Simulation summary

| compound | space group | case | theory | thermodynamic critical field μ₀H_c(T = 0 K) [mT] |
|---|---|---|---|---|
| HfZrN2 | R-3m | spin-orbit: if heavy | derived from Eliashberg theory (on r²SCAN's linear response, with PBEsol's spin-orbit correction) | 139 |
| Hf3Te2 | I4/mmm | - | Eliashberg theory (on r²SCAN's linear response, with PBEsol's spin-orbit correction) | 0 |
| Ca2InPt3 | R-3m | spin-orbit: if heavy | Eliashberg theory (on r²SCAN's linear response, with PBEsol's spin-orbit correction) | 0 |
| CuHfNb2 | P42/mmc | - | derived from Eliashberg theory (on r²SCAN's linear response, with PBEsol's spin-orbit correction) | 172 |